Calculated properties

Task: estimate the PW6B95-D3(BJ)//ωB97X-D3(BJ) result for the gas-phase abstraction SiH3N(CH3)2 + H → SiH3N(CH2)(CH3) + H2.
Answer: reaction enthalpy at 298 K -54.6 kJ/mol

Q: What does CCSD(T)//ωB97X-D3(BJ) give for the gas-phase silylation In(CH3)3 + SiH2Cl2 → In(SiHCl2)(CH3)2 + CH4 (remark: not checked against measurements)?
A: The reaction enthalpy at 298 K is -47.4 kJ/mol.

Task: estimate the r2SCAN-D4//PBE0-D3(BJ) result for the gas-phase reaction Ge(NEtMe)4 → Ge(NHMe)(NEtMe)3 + C2H4 (remark: not checked against measurements).
Answer: reaction enthalpy at 298 K 87.2 kJ/mol

Q: What does PBE0-D3(BJ)//ωB97X-D3(BJ) give for the gas-phase reaction HfCl4 + Si(OCH3)(OSiH3)3 → Hf(CH3O)Cl3 + SiCl(OSiH3)3 (second reactant: a molecular model of a methoxy group; surface modeled: silica) (remark: not checked against measurements)?
A: The reaction enthalpy at 298 K is 11.6 kJ/mol.

Task: estimate the ωB97M(2)//PBE0-D3(BJ) result for the gas-phase reaction BiH2(NEt2) → BiH2(NHEt) + C2H4 (remark: not checked against measurements).
Answer: reaction enthalpy at 298 K 75.0 kJ/mol

Q: What does CCSD(T)//PBE0-D3(BJ) give for the gas-phase reaction BH2(NEtMe) → BH2(NHMe) + C2H4 (remark: not checked against measurements)?
A: The reaction enthalpy at 298 K is 79.3 kJ/mol.

Q: What does optB88-vdW//PBE0-D3(BJ) give for the gas-phase reaction Al(CH3CH(CH2)CH3)2(CH3) → Al(CH3CH(CH2)CH3)(CH3)2 + CH3CHCH2 (remark: not checked against measurements)?
A: The reaction enthalpy at 298 K is 71.6 kJ/mol.

Q: What does PBE0-D3(BJ)//ωB97X-D3(BJ) give for the reaction of Zn(CH<sub>3</sub>)<sub>2</sub> with CH<sub>3</sub>OH to form Zn(CH<sub>3</sub>O)(CH<sub>3</sub>) and CH<sub>4</sub> in the gas phase?
A: The reaction enthalpy at 298 K is -55.5 kJ/mol.

Task: estimate the CCSD(T)//PBE0-D3(BJ) result for the gas-phase reaction CH3CH(CH3)CH2CH(CH3)CH3 → CH3CH(CH2)CH3 + CH3CHCH3.
Answer: reaction enthalpy at 298 K 363.1 kJ/mol

Task: estimate the PBE0-D3(BJ) result for the gas-phase reaction cyclo[CH(CH3)CH2CH2CH2CH2CH2] → cyclo[CH(CH3)CH2CH2CH2CHCH] + H2 (remark: not checked against measurements).
Answer: reaction enthalpy at 298 K 134.5 kJ/mol and reaction entropy at 298 K and 1 bar 132 J/(mol K)

Q: What does PBE0-D3(BJ)//ωB97X-D3(BJ) give for the gas-phase oxidative addition Ir(EtCp) + Si2H6 → Ir(EtCp)(SiH3)2 (remark: the same calculation in ωB97M-V missed its lab check on transition metals' reaction enthalpies; strong spin-orbit coupling is left out)?
A: The reaction enthalpy at 298 K is -356.5 kJ/mol.

Task: estimate the PBE0-D3(BJ) result for the gas-phase reaction Ru(dmap)3 + H2O → Ru(OH)(dmap)2 + Hdmap (dmap: 1-dimethylamino-2-propoxo) (remark: not checked against measurements).
Answer: reaction enthalpy at 298 K 23.8 kJ/mol and reaction entropy at 298 K and 1 bar 82 J/(mol K)

Task: estimate the ωB97M(2)//PBE0-D3(BJ) result for the gas-phase reaction Al(CH3CH(CH2)CH3)2Cl → Al(CH3CH(CH2)CH3)Cl + CH3CH(CH2)CH3 (remark: not checked against measurements).
Answer: reaction enthalpy at 298 K 335.6 kJ/mol

Q: What does ωB97M-V//PBE0-D3(BJ) give for the gas-phase reaction Lu(OMe)3 → LuH(OMe)2 + HCHO (remark: not checked against measurements)?
A: The reaction enthalpy at 298 K is 248.9 kJ/mol, the Gibbs energy of reaction at 298 K and 1 bar is 205 kJ/mol, the Gibbs energy of reaction at 500 K and 1 bar is 173 kJ/mol and the Gibbs energy of reaction at 700 K and 1 bar is 140 kJ/mol.

Q: What does r2SCAN-D4//PBE0-D3(BJ) give for the gas-phase reaction Zn(NMe2)2 + NH3 → Zn(NH2)(NMe2) + HNMe2 (remark: not checked against measurements)?
A: The reaction enthalpy at 298 K is -6.1 kJ/mol.

Task: estimate the ωB97M(2)//PBE0-D3(BJ) result for the gas-phase reaction CH2CHCCH → CHCCCH + H2 (remark: not checked against measurements).
Answer: reaction enthalpy at 298 K 173.8 kJ/mol

Q: What does PBE0-D3(BJ) give for the gas-phase reaction Rh(Me-amd)3 + H2 → RhH(Me-amd)2 + HMe-amd (Me-amd: N,N'-dimethylacetamidinato) (remark: not checked against measurements)?
A: The reaction enthalpy at 298 K is 33.1 kJ/mol and the reaction entropy at 298 K and 1 bar is 65 J/(mol K).

Q: What does r2SCAN-D4//ωB97X-D3(BJ) give for the gas-phase silylation Nb(N(CH3)2)5 + SiH4 → Nb(N(CH3)2)4(SiH3) + HN(CH3)2 (remark: not checked against measurements)?
A: The reaction enthalpy at 298 K is 55.6 kJ/mol.

Q: What does PBE0-D3(BJ)//ωB97X-D3(BJ) give for the vapor-phase conversion of TiCl<sub>4</sub> to Ti(N(CH<sub>3</sub>)<sub>2</sub>)Cl<sub>3</sub> by ligand exchange with SiH<sub>3</sub>N(CH<sub>3</sub>)<sub>2</sub> (byproduct SiH<sub>3</sub>Cl) (remark: not checked against measurements)?
A: The reaction enthalpy at 298 K is -14.6 kJ/mol.

Q: What does ωB97M-V//PBE0-D3(BJ) in PySCF give for the gas-phase reaction Ni(CO)4 → Ni(CO)3 + CO (remark: this method missed its lab check; unsure, as CCSD(T) disagrees)?
A: The reaction enthalpy at 298 K is 88.6 kJ/mol.

Q: What does rev-vdW-DF2//PBE0-D3(BJ) give for the gas-phase reaction SiI3OCH(CH2N(CH3)2)(CH3) → SiI2OCH(CH2N(CH3)2)(CH3) + I?
A: The reaction enthalpy at 298 K is 232.2 kJ/mol.

Task: estimate the PBE0-D3(BJ)//ωB97X-D3(BJ) result for the reaction of Rh(CH<sub>2</sub>CHCH<sub>2</sub>)<sub>3</sub> with N<sub>2</sub>H<sub>4</sub> to form Rh(CH<sub>2</sub>CHCH<sub>2</sub>)<sub>2</sub>(NH<sub>2</sub>NH) and CH<sub>3</sub>CHCH<sub>2</sub> in the gas phase (remark: the same calculation in ωB97M-V missed its lab check on transition metals' reaction enthalpies).
Answer: reaction enthalpy at 298 K 20.6 kJ/mol

Q: What does rev-vdW-DF2//PBE0-D3(BJ) give for the gas-phase reaction CH3CH(CH3)NCHCHO → CH3C(CH3)NCHCHO + H (remark: not checked against measurements)?
A: The reaction enthalpy at 298 K is 298.4 kJ/mol.

Task: estimate the optB88-vdW//PBE0-D3(BJ) result for the gas-phase reaction Al(CH3CH(CH2)CH3)2(Me-amd) → Al(CH3CH(CH2)CH3)2 + Me-amd (Me-amd: N,N'-dimethylacetamidinate) (remark: not checked against measurements).
Answer: reaction enthalpy at 298 K 474.7 kJ/mol

Q: What does r2SCAN+rVV10//PBE0-D3(BJ) give for the gas-phase reaction Si(CH3)3(OC(CH3)(CHC(CH3)(O))) → Si(CH3)3(OC(CH2)(CHC(CH3)(O))) + H (remark: not checked against measurements)?
A: The reaction enthalpy at 298 K is 353.0 kJ/mol.

Task: estimate the r2SCAN-D4//PBE0-D3(BJ) result for the gas-phase reaction TiH4 + HF → TiH3F + H2 (remark: not checked against measurements).
Answer: reaction enthalpy at 298 K -251.4 kJ/mol

Task: estimate the CCSD(T)//PBE0-D3(BJ) result for the gas-phase reaction MgEt2 → MgHEt + C2H4 (remark: not checked against measurements).
Answer: reaction enthalpy at 298 K 93.0 kJ/mol

Q: What does CCSD(T)//PBE0-D3(BJ) give for the gas-phase reaction Al(vinyl)3 → AlH(vinyl)2 + C2H2 (remark: not checked against measurements)?
A: The reaction enthalpy at 298 K is 175.9 kJ/mol.

Task: estimate the optB88-vdW//PBE0-D3(BJ) result for the gas-phase reaction Zn(C2H5)(hfac) → Zn(hfac) + C2H5 (hfac: hexafluoroacetylacetonate) (remark: not checked against measurements).
Answer: reaction enthalpy at 298 K 270.8 kJ/mol

Q: What does RPBE//PBE0-D3(BJ) give for the gas-phase reaction cyclo[CH2CH2CH2CH2CH2CH2CH2CH2] → cyclo[CH2CH2CH2CH2CH2CH2CH2CH] + H?
A: The reaction enthalpy at 298 K is 361.4 kJ/mol.

Task: estimate the ωB97M-V//ωB97X-D3(BJ) result for the gas-phase abstraction Nb((CH3)3CN)(N(CH3)2)3 + H → Nb((CH3)3CN)(CH3NCH2)(N(CH3)2)2 + H2 (remark: this method missed its lab check on transition metals' reaction enthalpies).
Answer: reaction enthalpy at 298 K -61.7 kJ/mol, Gibbs energy of reaction at 100 °C and 1 bar -77.0 kJ/mol, Gibbs energy of reaction at 200 °C and 1 bar -81.0 kJ/mol, Gibbs energy of reaction at 300 °C and 1 bar -85.1 kJ/mol and Gibbs energy of reaction at 400 °C and 1 bar -89.3 kJ/mol

Q: What does r2SCAN-D4//ωB97X-D3(BJ) give for the gas-phase abstraction SiCl(CH3)3 + H → SiCl(CH2)(CH3)2 + H2?
A: The reaction enthalpy at 298 K is -21.1 kJ/mol.